First-principles data

[PBEsol] SnPb3S2Se2 (Cm, #8): formation energy per atom = -0.5 eV/atom